atomic oxygen on a -4.8% strained Al(111) surface
functional: the mean of r2SCAN and BEEF-vdW
O adsorption energy at 1/4 ML: -4.36 eV
O adsorption energy from 1/4 to 1/2 ML: -4.33 eV
O adsorption energy from 1/2 to 1 ML: -4.58 eV
change in work function at 1/4 ML: 0.07 eV
upright O vibration at 1/4 ML: 428 cm⁻¹
energy of swapping the top two layers under oxygen: 0.00 eV/atom